Calculated properties

LDA run on TiS (P63/mmc), (10-10) surface, 8.3 Å film finished: work function = 4.21 eV
LDA run on V2CN (P4/mmm), (110) slab, film thickness 4.1 Å finished: work function = 4.21 eV
LDA run on NiSb2 (Pnnm), (010) surface, 9.4 Å film finished: work function = 4.71 eV
AM05 run on MoGeO4 (Cmmm), (010) slab, film thickness 6.7 Å (remark: not the ground state; doubtful: the run may have ended in a false, metastable or unconverged electronic or spin state) finished: work function = 5.27 eV
r²SCAN run on NaBi, thin (110)-oriented layer, ~14 Å slab cut parallel to the {100} planes of the cubic parent structure finished: work function = 3.02 eV
r2SCAN+rVV10 run on WMoS2Te2 (Cm), two-dimensional (2D) nanosheet, 2-layer slab (remark: doubtful) finished: work function = 3.32 eV
GGA-PBE run on ZrNbCN (P4/mmm), (110) slab, film thickness 6.9 Å finished: work function = 2.94 eV
GGA-PBE run on WNbO4 (Cmmm), (010) slab, film thickness 3.5 Å finished: work function = 5.04 eV
GGA-PBE run on PdNi3, (110) film, about 8 Å thick ({111} on the underlying cubic axes) finished: work function = 5.06 eV
GGA-PBE run on tantalum monoboride (Cmcm), (001) slab, film thickness 9.4 Å finished: work function = 3.58 eV [expt.: TaB (Cmcm): work function 2.9 eV]
LDA run on Al2Cu (Immm), (110) slab, film thickness 6.8 Å finished: work function = 4.33 eV
WC run on BaCo2As2 (I4/mmm), (101) slab, film thickness 11.1 Å finished: work function = 3.73 eV